1. Cs2CuH4 [#139]: DFT (r2SCAN) N(E) within ~0.2 eV of E_F 0.144 states/eV per atom, spin polarisation of the electronic states near the Fermi level 19.96 %, maximum local spin moment 0.272 μB